First-principles data

Hf4C2AsSe (No. 187), (11-20) surface plane, 8.5 Å thick by v2-sregTM => mean density of states in a window of roughly ±0.2 eV centred on EF 0.471 states/eV per atom
Mn2Fe (No. 12), (100) surface plane, 17.3 Å thick by HISS => mean density of states in a window of roughly ±0.2 eV centred on EF 0.607 states/eV per atom
Ra2AuO3 (No. 71) by PBEsol => mean density of states in a window of roughly ±0.2 eV centred on EF 0.074 states/eV per atom
Sc6AgTe2 (P-62m) by r2SCAN+rVV10 => mean density of states in a window of roughly ±0.2 eV centred on EF 0.966 states/eV per atom
Co2PtNi3Al6 (No. 10), (100) surface plane, 6.1 Å thick by HSE06 (remark: doubtful) => mean density of states in a window of roughly ±0.2 eV centred on EF 0.291 states/eV per atom, spin polarization near the Fermi level 4.87 %
B19 VPt by r²SCAN => mean density of states in a window of roughly ±0.2 eV centred on EF 0.966 states/eV per atom, ⟨vF⟩ 3.291 10⁵ m/s
SnGeTe3 (No. 46), (010) surface plane, 6.3 Å thick by LDA => mean density of states in a window of roughly ±0.2 eV centred on EF 0.313 states/eV per atom
BaIrGa2 (No. 194), (10-10) surface plane, 3.7 Å thick by SG4 => mean density of states in a window of roughly ±0.2 eV centred on EF 0.744 states/eV per atom
PdPt2NiGe2 (P3m1) by r²SCAN => mean density of states in a window of roughly ±0.2 eV centred on EF 0.360 states/eV per atom
Sc3CuZn3Si2 (No. 189), (10-10) surface plane, 5.5 Å thick by HSE06 => mean density of states in a window of roughly ±0.2 eV centred on EF 0.455 states/eV per atom
SrMg2Ag (No. 63), (001) surface plane, 12.6 Å thick by PBEsol => mean density of states in a window of roughly ±0.2 eV centred on EF 0.565 states/eV per atom
NbMoN (P4/nmm), (100) surface, 10.8 Å film by HISS => mean density of states in a window of roughly ±0.2 eV centred on EF 0.358 states/eV per atom
PdAuIn2 (No. 123), (110) surface plane, 7.0 Å thick by HSE06 (remark: doubtful: the k-mesh, or the interpolation on it, may be too coarse) => mean density of states in a window of roughly ±0.2 eV centred on EF 0.299 states/eV per atom
ZrAuZn2 (F-43m) by r²SCAN => mean density of states in a window of roughly ±0.2 eV centred on EF 0.342 states/eV per atom, ⟨vF⟩ 6.685 10⁵ m/s
TaReSi (No. 189), (10-10) surface plane, 17.8 Å thick by LDA => mean density of states in a window of roughly ±0.2 eV centred on EF 0.494 states/eV per atom
Ca3PdIn3Sn2 (No. 189), (10-10) surface plane, 6.5 Å thick by HSE03 => mean density of states in a window of roughly ±0.2 eV centred on EF 0.719 states/eV per atom